| crystal | space group | case | theory | remark | result |
|---|---|---|---|---|---|
| Ta3TiC4 | - | (11-20) film, thickness ≈ 8 Å, indexed as {110} in the underlying cubic cell, V substituted for the outermost Ta | r2SCAN meta-GGA | - | electronic density of states near the Fermi level (within about 0.2 eV) 0.411 states/eV per atom |
| VCoNi2Si5 | Imm2 | (010) surface, 3.8 Å film | HSE06 hybrid DFT | - | calculated Eg^dir 0.362 eV |
| hexagonal Be2Hf | #191 | titanium-on-hafnium substitution (TiHf), 1 in every 12 substituted | MS-PBEl | - | electronic density of states near the Fermi level (within about 0.4 eV) 0.557 states/eV per atom |
| rhombohedral BaRhCu2 | #160 | (11-20) facet, 4.3 Å slab | HSEsol+SOC | - | electron work function 3.28 eV |
| Ta5Cu | P-1 | - | HSE12s | - | volume per atom 17.2 A^3/atom |
| tetragonal PtPd9Ag2 | #123 | neutral silver vacancy (VAg), 24 atoms per supercell | r2SCAN meta-GGA | doubtful: the cell, or its vacuum, may be too small for this result | mean radial shift ⟨Δr⟩ of the defect's first neighbours (negative if inward) -0.047 Å |
| triclinic Na4TiO4 | #2 | neutral hydrogen in an interstitial position (H_i), 36-atom supercell, referenced to the pure elements | DFT-LDA | - | formation energy E_f 1.30 eV |
| monoclinic K3Ba6Bi2SbO3 | #12 | - | DFT-LDA | doubtful: it includes the strain energy of another functional's geometry | E_mix (ref. KBa2BiO and KBa2SbO, both P4/mmm) -0.003 meV/atom |
| tetragonal CoAl2S4 | #141 | mercury-on-aluminum substitution (HgAl), 1 in every 8 substituted | GAM | not the ground state; doubtful: the moment doesn't fit the electron count, so bands are partly filled on this k-mesh | calculated occupied-unoccupied gap 0.000 eV |
| orthorhombic Bi2S2Se | #71 | (010) facet, 5.5 Å slab | PET-MAD-S 1.6+D3(BJ) (machine-learned potential) | - | γ_surf 0.25 J/m2 |
| monoclinic La2ScZrAs4 | #10 | neutral zirconium vacancy (VZr), 32-atom supercell, referenced to the pure elements | PET-MAD-S 1.6 (machine-learned potential) | - | formation energy E_f 4.30 eV |
| orthorhombic BeZnSe2 | #26 | (010) facet, 6.6 Å slab | DFT (PBEsol) | - | ionization potential (IP) 5.73 eV |
| hexagonal HfTaNb4N6 | #187 | bismuth-on-niobium substitution (BiNb) (site 1 of 2), doped with 25% bismuth | r2SCAN meta-GGA | - | average of the 6 shortest interatomic distances from the doping site 2.853 Å; atomic volume change ΔΩ/Ω0 14.08 % |
| orthorhombic Ba2SnBi2 | #36 | (100) facet, 7.0 Å slab | HSE06 hybrid DFT | doubtful | E_vac − E_CBM 2.66 eV |
| AgBiF4 | I41md | (100) surface, 11.5 Å film | HLE17 | - | E_vac − E_CBM 4.37 eV |
| trigonal PbMn2Cl6 | #162 | (11-20) facet, 6.4 Å slab | r2SCAN+rVV10 | - | magnetic moment per atom 1.11 Bohr magnetons per atom |